DFT results

DFT-r2SCAN run on orthorhombic InMg2Ba3 (space group Cmmm) finished: shear modulus = 11.0 GPa, elastic modulus (E) = 27.6 GPa, Poisson ratio = 0.26, density = 3.92 g/cm3, bulk modulus = 18.9 GPa, AU = 3.2
r²SCAN+rVV10 run on Ba2ZnSe3 (space group Pnma) finished: shear modulus = 24.3 GPa, elastic modulus (E) = 61.2 GPa, Poisson ratio = 0.26, density = 5.42 g/cm3, bulk modulus = 42.2 GPa, AU = 0.24